DFT results

Q: What does r2SCAN meta-GGA give for ordered Pd$_{3}$Al$_{0.5}$In$_{0.5}$ (space group Fm-3m, cubic)?
A: The volume is 15.3 Å³ per atom.

Task: estimate the DFT (PBEsol) result for PtCo3Rh2Al6 (space group Amm2).
Answer: ρ 8.203 g/cm3, mean NN distance 2.498 Å, lattice parameter a 5.830 Å, cell length b 4.131 Å, c-axis lattice parameter 12.43 Å and average distance d$_{avg}$ from Co to the 8 nearest atoms 2.518 Å

Q: What does DFT (PBEsol) give for a neutral Zr-on-La antisite in La2ZrPd9 (space group P4/mmm) (24-atom cell)?
A: The density of states N(E) averaged over approximately E$_{F}$ ± 0.4 eV is 0.180 states/eV per atom.

Q: What does r²SCAN+SOC give for the (110) surface of Ru3RhAl4 (space group P4/mmm) (8.4 Å film)?
A: The E$_{vac}$ − E$_{F}$ is 4.76 eV.